Calculated properties

We ran PBE0-D3(BJ)//ωB97X-D3(BJ) on gaseous W(NH2)2 (name: diamidotungsten) (remark: not checked against measurements) and found that its vertical detachment energy (VDE) of the anion is 0.60 eV.